PET-OMAD-S (machine-learned potential) gives cubic NbCu2Al (space group Fm-3m, no. 225) a Hill shear modulus of 28.70 GPa, an E_VRH of 80.84 GPa, a C11 of 157.2 GPa, a C12 of 141.8 GPa, a C44 of 63.36 GPa and a Hill-averaged Poisson ratio of 0.408.